tetragonal La4SnS3 (I4/mmm) / r2SCAN+rVV10 / nearest neighbours (La–S): 2.92 Å / nearest neighbours (La–Sn): 3.04 Å